An O atom (bonded to 3 In and 1 Ga at 2.11 to 2.22 Å) in non-crystalline In–Ga–Zn oxide with [In]:[Ga]:[Zn] = 2:3:1 (quenched structure 3, no defects) was studied in HSE06 on r2SCAN geometries (remark: such values missed their lab check; a learned potential made the glass; the sign means little, as η is near 1), where its C_Q (e²qQ/h) of ¹⁷O equals 2.43 MHz.
Within r2SCAN meta-GGA, an O atom (bonded to 2 In and 1 Zn; to 3 In and 1 Zn without the defect; 1.93 Å from the defect) at an O vacancy (charge +2; the missing O was bonded to 4 In and 1 Zn; nearest metals In at 2.3 Å, In at 2.3 Å, Zn at 2.4 Å, In at 2.4 Å and In at 2.5 Å) in amorphous In-Zn oxide (In:Zn = 2:1) (remark: such values missed their lab check; a learned potential made the glass) is found to have a C_Q (e²qQ/h) of ¹⁷O of 4.59 MHz and a η (EFG) of 0.25.
An O atom (bonded to 2 In and 2 Zn; 3.66 Å from the defect) at an O vacancy (charge +2; the missing O was bonded to 4 Zn; nearest metals Zn at 1.9 Å, Zn at 2.0 Å, Zn at 2.1 Å, Zn at 2.9 Å and Zn at 3.3 Å) in amorphous In-Zn-O with In:Zn = 1:5 was studied in HSE06 on r2SCAN geometries (remark: such values missed their lab check; a learned potential made the glass), where its C_Q (e²qQ/h) of ¹⁷O equals -2.31 MHz.
Within LAK on r2SCAN geometries, an O atom (bonded to 1 Ga and 3 Zn; 3.73 Å from the defect) at interstitial H (charge -1; as a hydroxyl; nearest metals Ga at 2.5 Å, Ga at 2.6 Å, Zn at 2.6 Å, Zn at 2.9 Å and Zn at 3.4 Å) in amorphous Ga-Zn-O with Ga:Zn = 1:1 (remark: such values missed their lab check; a learned potential made the glass; metals trap two of the electrons; includes a lasting rearrangement of the glass) is found to have a C_Q (e²qQ/h) of ¹⁷O of -2.19 MHz.
An O atom (bonded to 2 Ga and 1 Zn; 2.93 Å from the defect) at an O vacancy (charge 0; the missing O was bonded to 3 Ga; nearest metals Ga at 1.4 Å, Ga at 1.9 Å, Ga at 2.7 Å, Zn at 3.2 Å and Ga at 3.5 Å) in amorphous Ga-Zn-O with Ga:Zn = 2:1 was studied in HSE06 on r2SCAN geometries (remark: such values missed their lab check; a learned potential made the glass), where its C_Q (e²qQ/h) of ¹⁷O equals 4.94 MHz.
Within LAK on r2SCAN geometries, an O atom (bonded to 1 In, 1 Ga and 2 Zn; 3.31 Å from the defect) at an O vacancy holding one H (charge -1; as H on metal; the missing O was bonded to 1 In, 1 Ga and 2 Zn; nearest metals Zn at 1.5 Å, Ga at 1.7 Å, Zn at 2.0 Å, In at 2.6 Å and Ga at 3.5 Å) in non-crystalline In–Ga–Zn oxide with [In]:[Ga]:[Zn] = 1:3:6 (remark: such values missed their lab check; a learned potential made the glass; metals trap two of the electrons, and in HSE06 such forms are almost never as stable as charge +1) is found to have a C_Q (e²qQ/h) of ¹⁷O of -2.23 MHz.
An O atom (bonded to 2 In and 1 Ga; 3.83 Å from the defect) at interstitial H (charge -1; as a hydroxyl; nearest metals Ga at 2.3 Å, Ga at 2.3 Å, Zn at 2.8 Å, Zn at 3.0 Å and In at 3.0 Å) in amorphous In-Ga-Zn oxide (In:Ga:Zn = 1:2:1) was studied in HSE06 on r2SCAN geometries (remark: such values missed their lab check; a learned potential made the glass; metals trap two of the electrons, and in HSE06 such forms are almost never as stable as charge +1; includes a lasting rearrangement of the glass), where its C_Q (e²qQ/h) of ¹⁷O equals 3.89 MHz.
Within HSE06 on r2SCAN geometries, an O atom (bonded to 2 In and 1 Ga; 3.27 Å from the defect) at an O vacancy holding two H (charge +2; as one H on metal and a hydroxyl; the missing O was bonded to 1 In and 2 Ga; nearest metals Ga at 1.8 Å, Ga at 1.9 Å, In at 2.3 Å, Ga at 3.1 Å and Ga at 3.3 Å) in amorphous In-Ga-O with In:Ga = 1:5 (remark: such values missed their lab check; a learned potential made the glass) is found to have a C_Q (e²qQ/h) of ¹⁷O of 6.39 MHz.
An O atom (bonded to 1 In and 2 Ga; 3.17 Å from the defect) at interstitial H (charge +1; as a hydroxyl; nearest metals Ga at 2.4 Å, Ga at 2.5 Å, In at 3.0 Å, Ga at 3.2 Å and Ga at 3.3 Å) in amorphous In-Ga-O with In:Ga = 1:2 was studied in LAK on r2SCAN geometries (remark: such values missed their lab check; a learned potential made the glass; includes a lasting rearrangement of the glass), where its C_Q (e²qQ/h) of ¹⁷O equals 4.94 MHz.
An O atom (bonded to 3 In and 1 Zn; 3.26 Å from the defect) at an O vacancy holding one H (charge +1; as H on metal; the missing O was bonded to 1 Ga and 3 Zn; nearest metals Zn at 2.0 Å, Zn at 2.2 Å, Ga at 2.3 Å, Zn at 2.7 Å and Zn at 3.3 Å) in amorphous In-Ga-Zn oxide (In:Ga:Zn = 2:1:2) was studied in r2SCAN meta-GGA (remark: such values missed their lab check; a learned potential made the glass), where its C_Q (e²qQ/h) of ¹⁷O equals -2.04 MHz and its η (EFG) equals 0.82.
Within HSE06 on r2SCAN geometries, an O atom (bonded to 1 In, 2 Ga and 1 Zn; 3.78 Å from the defect) at interstitial H (charge -1; as a hydroxyl; nearest metals Zn at 2.5 Å, Zn at 2.6 Å, Zn at 2.6 Å, Ga at 2.7 Å and In at 2.7 Å) in non-crystalline In–Ga–Zn oxide with [In]:[Ga]:[Zn] = 2:1:3 (remark: such values missed their lab check; a learned potential made the glass; it may ionize in a larger cell; metals trap two of the electrons, and in HSE06 such forms are almost never as stable as charge +1; the sign means little, as η is near 1) is found to have a C_Q (e²qQ/h) of ¹⁷O of 1.60 MHz.
An O atom (bonded to 4 Zn; 2.77 Å from the defect) at interstitial H (charge -1; as H on metal; nearest metals Zn at 1.6 Å, Zn at 1.9 Å, In at 2.2 Å, Zn at 3.0 Å and Zn at 3.1 Å) in amorphous In-Zn-O with In:Zn = 1:3 was studied in r2SCAN meta-GGA (remark: such values missed their lab check; a learned potential made the glass; usually not the lowest form at this charge), where its C_Q (e²qQ/h) of ¹⁷O equals 1.69 MHz and its η (EFG) equals 0.59.
Within LAK on r2SCAN geometries, an O atom (bonded to 1 In, 1 Ga and 1 Zn; 2.94 Å from the defect) at an O vacancy (charge 0; the missing O was bonded to 2 In and 1 Ga; nearest metals In at 1.3 Å, In at 1.8 Å, Ga at 2.9 Å, Zn at 3.3 Å and Zn at 3.5 Å) in non-crystalline In–Ga–Zn oxide with [In]:[Ga]:[Zn] = 1:3:2 (remark: such values missed their lab check; a learned potential made the glass) is found to have a C_Q (e²qQ/h) of ¹⁷O of 4.27 MHz.
Within HSE06 on r2SCAN geometries, an O atom (bonded to 2 Ga and 1 Zn; 3.46 Å from the defect) at interstitial H (charge +1; as a hydroxyl; nearest metals Ga at 2.3 Å, Ga at 2.6 Å, In at 2.7 Å, Zn at 3.0 Å and Ga at 3.2 Å) in non-crystalline In–Ga–Zn oxide with [In]:[Ga]:[Zn] = 1:4:1 (remark: such values missed their lab check; a learned potential made the glass) is found to have a C_Q (e²qQ/h) of ¹⁷O of -4.80 MHz.
Within HSE06 on r2SCAN geometries, an O atom (bonded to 2 In and 1 Ga at 1.85 to 2.18 Å) in amorphous In-Ga oxide (In:Ga = 2:1) (defect-free, quenched sample 5) (remark: such values missed their lab check; a learned potential made the glass) is found to have a C_Q (e²qQ/h) of ¹⁷O of 4.91 MHz.
An O atom (bonded to 2 Ga and 1 Zn; 3.88 Å from the defect) at interstitial H (charge -1; as a hydroxyl; nearest metals Ga at 2.3 Å, Ga at 2.4 Å, Ga at 2.6 Å, Zn at 2.7 Å and Ga at 3.1 Å) in amorphous Ga-Zn-O with Ga:Zn = 5:1 was studied in r2SCAN meta-GGA (remark: such values missed their lab check; a learned potential made the glass; metals trap two of the electrons), where its C_Q (e²qQ/h) of ¹⁷O equals 5.83 MHz and its η (EFG) equals 0.16.
An O atom (bonded to 2 In, 1 Ga and 1 Zn; 3.36 Å from the defect) at an O vacancy holding one H (charge -1; as H on metal; the missing O was bonded to 2 Ga and 1 Zn; nearest metals Ga at 1.4 Å, Zn at 1.9 Å, Ga at 2.3 Å, Ga at 3.0 Å and Zn at 3.4 Å) in amorphous InGaZnO4 was studied in r2SCAN meta-GGA (remark: such values missed their lab check; a learned potential made the glass; it may ionize in a larger cell; metals trap two of the electrons, and in HSE06 such forms are almost never as stable as charge +1), where its C_Q (e²qQ/h) of ¹⁷O equals 2.58 MHz and its η (EFG) equals 0.67.
Within HSE06 on r2SCAN geometries, an O atom (bonded to 2 In and 2 Zn; 3.67 Å from the defect) at an O vacancy (charge +2; the missing O was bonded to 2 In and 2 Zn; nearest metals Zn at 2.1 Å, Zn at 2.2 Å, In at 2.3 Å, In at 2.8 Å and In at 3.3 Å) in amorphous In-Zn-O with In:Zn = 1:1 (remark: such values missed their lab check; a learned potential made the glass) is found to have a C_Q (e²qQ/h) of ¹⁷O of 1.54 MHz.
An O atom (bonded to 2 In and 1 Ga; 2.88 Å from the defect) at an O vacancy holding one H (charge +1; as H on metal; the missing O was bonded to 1 In, 1 Ga and 2 Zn; nearest metals Ga at 1.9 Å, Zn at 2.3 Å, In at 2.5 Å, Zn at 2.6 Å and Ga at 3.2 Å) in non-crystalline In–Ga–Zn oxide with [In]:[Ga]:[Zn] = 3:2:1 was studied in LAK on r2SCAN geometries (remark: such values missed their lab check; a learned potential made the glass; includes a lasting rearrangement of the glass), where its C_Q (e²qQ/h) of ¹⁷O equals 3.30 MHz.
An O atom (bonded to 3 Zn; 2.74 Å from the defect) at an O vacancy with two H 4.3 Å away (charge 0; as two H on metals; the missing O was bonded to 4 In; the metals nearest to the vacant site are In at 2.2 Å, In at 2.7 Å, In at 2.7 Å, In at 2.9 Å and Zn at 3.0 Å) in amorphous In-Zn-O with In:Zn = 1:2 was studied in HSE06 on r2SCAN geometries (remark: such values missed their lab check; a learned potential made the glass; includes a lasting rearrangement of the glass), where its C_Q (e²qQ/h) of ¹⁷O equals 4.60 MHz.
An O atom (bonded to 2 In and 1 Ga; to 3 In and 1 Ga without the defect; 3.41 Å from the defect) at an O vacancy (charge +2; the missing O was bonded to 3 In and 2 Zn; nearest metals In at 2.3 Å, Zn at 2.5 Å, In at 2.5 Å, Zn at 2.5 Å and In at 2.6 Å) in non-crystalline In–Ga–Zn oxide with [In]:[Ga]:[Zn] = 4:1:1 was studied in r2SCAN meta-GGA (remark: such values missed their lab check; a learned potential made the glass; includes a lasting rearrangement of the glass), where its C_Q (e²qQ/h) of ¹⁷O equals -3.17 MHz and its η (EFG) equals 0.73.
Within r2SCAN meta-GGA, an O atom (bonded to 1 In and 3 Zn; 2.88 Å from the defect) at an O vacancy holding one H (charge +1; as H on metal; the missing O was bonded to 2 In and 1 Zn; nearest metals Zn at 1.9 Å, In at 2.2 Å, In at 2.5 Å, Zn at 3.2 Å and In at 3.2 Å) in amorphous In-Zn-O with In:Zn = 5:1 (remark: such values missed their lab check; a learned potential made the glass; the sign means little, as η is near 1) is found to have a C_Q (e²qQ/h) of ¹⁷O of -2.51 MHz and a η (EFG) of 0.90.
An O atom (bonded to 2 In and 1 Ga; 2.92 Å from the defect) at an O vacancy with one H 3.3 Å away (charge -1; as H on metal; the missing O was bonded to 3 In and 1 Zn; the metals nearest to the vacant site are In at 1.7 Å, In at 2.1 Å, In at 2.5 Å, In at 2.7 Å and Zn at 3.7 Å) in non-crystalline In–Ga–Zn oxide with [In]:[Ga]:[Zn] = 3:1:2 was studied in r2SCAN meta-GGA (remark: such values missed their lab check; a learned potential made the glass; it may ionize in a larger cell; metals trap two of the electrons, and in HSE06 such forms are almost never as stable as charge +1), where its C_Q (e²qQ/h) of ¹⁷O equals 5.14 MHz and its η (EFG) equals 0.58.
An O atom (bonded to 1 In and 2 Ga; to 1 In and 3 Ga without the defect; 2.60 Å from the defect) at an O vacancy (charge +2; the missing O was bonded to 2 In and 2 Ga; nearest metals Ga at 2.0 Å, Ga at 2.1 Å, In at 2.4 Å, In at 2.5 Å and Ga at 3.2 Å) in amorphous In-Ga-O with In:Ga = 1:1 was studied in r2SCAN meta-GGA (remark: such values missed their lab check; a learned potential made the glass), where its C_Q (e²qQ/h) of ¹⁷O equals 4.90 MHz and its η (EFG) equals 0.46.